Simulation summary

r2SCAN+rVV10 gives a neutral oxygen vacancy in monoclinic WPb2O5 (C2/m, monoclinic) a change in total cell magnetization due to one vacancy of 0.00 μ_B.
r²SCAN gives cubic Sc5Y3O12 (Ia-3d, cubic) an incompressibility of 146 GPa.
r²SCAN gives rhombohedral Cu6Pd12Mn (R-3, rhombohedral) an atomic volume of 13.9 Å^3/atom.
r2SCAN+rVV10 gives Ca3PdSb2 (Pnma) an atomic volume of 27.4 Å^3/atom.